First-principles data

Within HSE06 on r2SCAN geometries, an In atom (bonded to 5 O; to 6 O without the defect; 3.89 Å from the defect) at interstitial H (charge +1; as a hydroxyl; nearest metals Zn at 2.5 Å, In at 2.6 Å, In at 2.6 Å, Zn at 2.7 Å and In at 2.8 Å) in amorphous In-Zn-O with In:Zn = 2:1 (remark: such values missed their lab check, which had only other elements; a learned potential made the glass) is found to have a ¹¹⁵In quadrupolar coupling constant C_Q of 174 MHz.
Within RPBE//r2SCAN+rVV10, the etch step *Ga + *AsH2 + HF(g) → *Ga-F + AsH3(g) (HF turning AsH2 into AsH3; once the site has reacted with 2 HF) on uncovered GaAs (110) crystal face (1.35 nm² surface cell) (remark: not checked against measurements) is found to have a pre-reaction adsorption energy (negative = favorable) of 0.11 eV, a net energy change from isolated reactants to isolated products of 0.19 eV, an energy of the separated products relative to the separated reactants for the best site found of -0.33 eV and an energy change on forming the adsorbed products from the separated reactants of -0.09 eV.
Within harmonic transition-state theory on RPBE//rev-vdW-DF2, Mo(N(CH3)2)4(a) → Mo(N(CH3)2)3(a) + N(CH3)2(a) on Mo(321) at an O precoverage of 10.8 nm⁻² (surface cell area 1.67 nm²) (remark: the barrier may be far too high, as the path may not begin at the reactant's lowest pose; the layer rearranges into a higher form than its reference, and a lower one may exist; may be too fast, as any rise to the separated fragments isn't counted) is found to have a decadic logarithm of the reactive sticking coefficient at 300 °C in the absence of blocking by the layer of -18.3.
An N atom (bonded to 6 Ti at 2.10 to 2.17 Å; 3.0 Å from the defect's centre; 2.1 Å into the electrode from the electrode's outer plane) at O on N's site (4.3 Å into the electrode from the electrode's outer plane) in a stack of amorphous Al2O3 layer between (001)-oriented TiN electrodes with an additional 5.2 oxygen atoms per square nanometre was studied in r2SCAN ΔSCF (remark: atoms' shifts narrowly missed their lab check; one small model of the interface; the stack has a lower, rebuilt form), where its defect-induced shift in the N 1s binding energy of the same atom equals 0.12 eV.
Si on Hf's site next to a vacancy of Hf in HfO2 in Pca21 (charge -4, C1 symmetry, local vibrational mode: the highest of 3, mainly a stretch of O-Si) was studied in r²SCAN (remark: its lab check passed, but had no case like this), where its ²⁸Si→³⁰Si isotope shift of the harmonic frequency for the defect's Si atom equals -13.2 cm⁻¹ and its harmonic isotopic shift on replacing ¹⁶O with ¹⁸O at a site 1.58 Å from the defect's Si equals -34.2 cm⁻¹.
gaseous SiH2Br2 (name: dibromosilane) was studied in binary-encounter-Bethe (BEB) theory on G0W0 levels//ωB97X-D3(BJ) (remark: not checked against measurements), where its electron-impact TICS at 100 eV equals 11.4 Å², its electron-impact TICS at 200 eV equals 8.43 Å², its electron-impact TICS at 500 eV equals 4.67 Å² and its electron-impact TICS at 1000 eV equals 2.77 Å².
The reaction Zn-O + NH3 → Zn-NH2 + H-O of one molecule with one Zn-O bond in amorphous ZnSnO3 network (at one 2.01 Å Zn–O bond chosen for a low-energy transition state, attacked Zn bonded to 4 O, leaving O bonded to 2 Sn and 1 Zn at 98° and 132° to that bond, in the product) was studied in r2SCAN+rVV10 (remark: a learned potential made the glass; other bonds change too), where its Bader charge on the attacked Zn atom equals 1.29 e, its Bader charge q(O) of the leaving atom equals -1.30 e, its partial charge (Bader) on the molecule's N equals -1.33 e and its AIM charge on the hydrogen atom being transferred equals 0.63 e.
The complex formed by Al-site Hf and O-site N (Hf_Al–N_O) in alpha-Al2O3 in R-3c (charge +1, spin 1/2, about C1 symmetry, nucleus: Hf with 5 O at 1.97 to 2.14 Å and 1 N at 2.16 Å, part of the defect, 2.16 Å from the atom with the most spin) was studied in r2SCAN on HSE06 geometries (remark: the isotropic part lacks core polarization), where its isotropic hyperfine coupling constant of ¹⁷⁷Hf equals 41.4 MHz and its ¹⁷⁷Hf dipolar HFC A_dip (A∥ = A_iso + 2A_dip) equals 10.2 MHz.
Within transition-state theory with Eckart tunneling on ωB97M-V//ωB97X-D3(BJ), the gas-phase ligand exchange PtH(MeCp)(CH3)2 + BH3 → PtH2(MeCp)(CH3) + BH2CH3 (remark: not checked against measurements; a lower saddle may exist) is found to have a log₁₀ reaction probability per collision (100 °C, high-pressure limit) of -14.5, a log₁₀ reaction probability per collision (200 °C, high-pressure limit) of -12.4, a log₁₀ reaction probability per collision (300 °C, high-pressure limit) of -11.0 and a log₁₀ reaction probability per collision (400 °C, high-pressure limit) of -10.0.
Within LAK on r2SCAN geometries, a Ga atom (bonded to 4 O; 3.02 Å from the defect) at interstitial H (charge -1; as H on metal; nearest metals In at 1.8 Å, In at 2.2 Å, Ga at 3.0 Å, Zn at 3.6 Å and In at 3.7 Å) in amorphous In-Ga-Zn oxide (In:Ga:Zn = 3:2:1) (remark: such values missed their lab check; a learned potential made the glass; usually not the lowest form at this charge; includes a lasting rearrangement of the glass) is found to have a quadrupole interaction constant C_Q of the ⁷¹Ga nucleus of -22.5 MHz.
near-interface Ga vacancy in a pseudomorphic Al0.5Ga0.5N/GaN(0001) heterostructure (1.6 Å into the GaN from interface 2, the N face, (000-1), of GaN against Al0.5Ga0.5N, at a site bonded to 4 N, Fermi level at the VBM of GaN, against α-Ga) was studied in r²SCAN (remark: one site in one model; not checked against measurements), where its formation energy (q = 0) equals 7.50 eV, its formation energy (q = -1) equals 8.40 eV, its formation energy (q = -2) equals 9.69 eV and its formation energy (q = -3) equals 11.44 eV.
an individual indium atom adsorbed on Si(111) whose outermost atoms are each terminated by one fluorine atom was studied in r2SCAN+rVV10 (remark: may depend on the cell and k-mesh; an idealized termination), where its minimum adatom–F distance in the ground-state adsorption geometry equals 2.52 Å, its height above the topmost atom of the clean surface at the most stable adsorption site equals 1.45 Å and its adatom local spin magnetic moment, magnitude, by Hirshfeld analysis at the energetically most favourable site equals 0.00 μB.
Within HSE06 on r2SCAN geometries, an In atom (bonded to 6 O; 2.72 Å from the defect) at interstitial H (charge -1; as a hydroxyl; nearest metals Zn at 2.5 Å, In at 2.6 Å, In at 2.7 Å, In at 2.7 Å and In at 2.7 Å) in amorphous InGaZnO4 cooled from the melt at 3 K/ps (remark: such values missed their lab check, which had only other elements; a learned potential made the glass; metals trap two of the electrons, and in HSE06 such forms are almost never as stable as charge +1; includes a lasting rearrangement of the glass) is found to have a ¹¹⁵In quadrupolar coupling constant C_Q of -144 MHz.
an unsupported (110) slab of rutile TiO2 (space group P42/mnm) containing 6 cation layers (2×1 cell, bare, doped with 2 N for O and 1 O vacancy per 38 Å² cell, dopants in the outermost cation layer) was studied in one-shot HSE06 on r2SCAN+rVV10 orbitals and geometries (remark: not checked against measurements), where its ΔE_sol (reactant NH3, product H2O) equals 2.279 eV per N.
Within r²SCAN, Pd in Fm-3m ([100] tensile deformation with full transverse and shear relaxation) (remark: this method missed its lab check; a lower, probably false magnetic state was set aside; in r2SCAN an instability sets in before the peak) is found to have an ideal tensile strength (first maximum of the true stress) of 24.4 GPa and a theoretical strength as a fraction of the modulus of elasticity E of 0.373.
Within optB88-vdW//rev-vdW-DF2, OOH(ads) → OH(ads) + O(ads) on the Pt(111) surface (remark: not checked against measurements) is found to have a reaction energy relative to isolated adsorbed species, without coadsorbate interactions of -1.80 eV.